Calculated properties

Task: estimate the HSE06 ΔSCF on r2SCAN+rVV10 geometries result for a surface Ga atom (bonded to 3 N, and to C of the adsorbate; 0.1 Å above the adsorbate-free surface's top heavy atom) beside intact adsorbed C2H4 on bare GaN(10-10) surface (at a coverage of 1.01/nm²) (remark: its lab check passed, but had no case like this).
Answer: gallium 2p3/2 core-electron binding energy shift (ΔCEBE) from the same level in the substrate 0.09 eV

Task: estimate the HSE06 on r2SCAN geometries result for an In atom (bonded to 6 O at 2.13 to 2.41 Å) in a-InGaZnO (In:Ga:Zn = 2:1:3) (quenched, defect-free, sample ID 6) (remark: such values missed their lab check, which had only other elements; a learned potential made the glass).
Answer: ¹¹⁵In quadrupolar coupling constant C_Q 218 MHz